{"compound": "elementary step H₂O* → OH* + H* on CH₂CHCH₂-covered Ru(0001) with 2.9 preadsorbed CH₂CHCH₂ per nm²", "system": "periodic surface cell of 1.02 square nanometres", "method": "RPBE//rev-vdW-DF2", "remark": "not checked against measurements", "reaction energy (each species adsorbed separately) [eV]": -0.31}
{"compound": "CH₃CH(CH₃)O(a) → CH₃C(CH₃)O(a) + H(a) on the Co(0001) facet", "method": "optB88-vdW//rev-vdW-DF2", "remark": "not checked against measurements", "reaction energy (each species adsorbed separately) [eV]": 0.40}
{"compound": "the reaction SiH3CH3* → SiH2CH3* + H* on Ni/Si-terminated NiSi(111) precovered with 1.7 CH2CHCH2 per nm²", "system": "1.16 nm² cell", "method": "RPBE//rev-vdW-DF2", "remark": "not checked against measurements", "reaction energy (each species adsorbed separately) [eV]": -1.13}
{"compound": "reaction HfH(cyclo[CCHCHCHCH])Cl* → Hf(cyclo[CCHCHCHCH])Cl* + H* on Hf/N-terminated HfN(100)", "method": "rev-vdW-DF2", "remark": "this method puts whole depositions too far uphill", "reaction energy (each species adsorbed separately) [eV]": 0.74}
{"compound": "CH₂N* → HCN* + H* on the Al-terminated Ni₂Al₃(101̄1) surface", "method": "RPBE//rev-vdW-DF2", "remark": "not checked against measurements", "reaction energy (each species adsorbed separately) [eV]": 0.24}
{"compound": "reaction SiCl* → Cl* + Si* on Si-terminated TaSi2(10-12) precovered with 11.8 Si per nm²", "system": "periodic surface cell of 1.53 square nanometres", "method": "optB88-vdW//rev-vdW-DF2", "remark": "not checked against measurements; the surface itself rearranges; the layer rearranges into a higher form than its reference, and a lower one may exist", "reaction energy (each species adsorbed separately) [eV]": -0.27}
{"compound": "amorphous SiO2 with 4.1 OH per nm²", "system": "reaction O-H* + O-AlBr2* → (O)2AlBr* + HBr (later ligand exchange; following O-H* + AlBr3 → O-AlBr2* + HBr; the grafted Al is bonded to one O and one OH of the surface), 1.45 nm² cell", "method": "rev-vdW-DF2//r2SCAN+rVV10", "remark": "not checked against measurements; one patch of a glass that a learned potential made", "reaction energy (to the separated products, at the best site found) [eV]": 1.32}
{"compound": "clean Ta(110)", "system": "reaction C5H5* → C5H4* + H* (ligand's decomposition on a metal; following CpH → C5H5* + H), 1.23 nm² simulation cell", "method": "RPBE//r2SCAN+rVV10", "remark": "not checked against measurements", "reaction energy [eV]": -0.36, "reaction energy (to the product, at the best site found) [eV]": -0.65}
{"compound": "reaction CoH(PF₃)₄* + H* → Co(PF₃)₄* + H₂* on the Co/Si-terminated CoSi₂(110) surface", "method": "rev-vdW-DF2", "remark": "this method puts whole depositions too far uphill", "reaction energy (each species adsorbed separately) [eV]": 0.46}
{"compound": "amorphous phase of TiSi₂O₆", "system": "reaction Si-O + H2O → Si-OH + H-O of one molecule with one Si-O bond, for one representative 1.61 Å Si–O bond, attacked Si coordinated by 4 O, leaving O by 2 Si, Si–O–Si angle 134°", "method": "PBE0-D3(BJ) on r2SCAN+rVV10 geometries", "remark": "the same calculation in r2SCAN+rVV10 missed its lab check on reaction energies; a learned potential made the glass; other bonds change too; the search is unsure in glasses with a metal; the attacked bond doesn't fully break; counted from a lower form of the glass", "reaction energy (from the free gas and the empty glass, negative if favourable) [eV]": 0.46}
{"compound": "Al–N(CH₃)₂ bond cleavage in Al(N(CH₃)₂)2Cl* giving Al(N(CH₃)₂)Cl* + N(CH₃)₂* on the Al termination of NiAl(100)", "method": "optB88-vdW//rev-vdW-DF2", "remark": "this method puts whole depositions too far uphill", "reaction energy (each species adsorbed separately) [eV]": 0.11}
{"compound": "dissociation of SiH₂Cl₂* into SiH₂Cl* and Cl* on the Si-terminated C54 TiSi₂(111) surface precovered with 5.9 I atoms/nm²", "system": "periodic surface cell of 1.36 square nanometres", "method": "r2SCAN+rVV10//rev-vdW-DF2", "remark": "not checked against measurements; the surface itself rearranges; the layer rearranges into a lower form than its reference; the layer has a lower arrangement that the search missed", "reaction energy (each species adsorbed separately) [eV]": 0.32}